Computed values

Ca4Ta6O19 (I23), electrons / HSE06+SOC / thermopower S with 1e+18 carriers/cm³ at 300 K: -437 uV/K / thermopower S with 1e+19 carriers/cm³ at 300 K: -244 uV/K / thermopower S with 1e+20 carriers/cm³ at 300 K: -87 uV/K / thermopower S with 1e+21 carriers/cm³ at 300 K: -22 uV/K
Th(NO3)2(OH)2·2H2O (C2/c), conduction electrons / r2SCAN+SOC (remark: The electrons are so heavy that they may hop rather than move in bands, which the calculation assumes) / thermopower S with 1e+18 carriers/cm³ at 600 K: -753 uV/K / thermopower S with 1e+19 carriers/cm³ at 600 K: -554 uV/K / thermopower S with 1e+20 carriers/cm³ at 600 K: -356 uV/K / thermopower S with 1e+21 carriers/cm³ at 600 K: -157 uV/K
ZnBa2F6 (I4/mmm) / r2SCAN (remark: has imaginary modes) / minimum phonon frequency (negative if imaginary): -81 cm⁻¹ / ω_max: 502 cm⁻¹ / highest Γ-point LO phonon wavenumber: 502 cm⁻¹
Zn4KSb3O12 (R3), at T = 600 K / r2SCAN / phonon frequency below which 50% of the heat is carried for a grain size of 100 nm: 56 cm⁻¹ / phonon frequency below which 90% of the heat is carried for a grain size of 100 nm: 167 cm⁻¹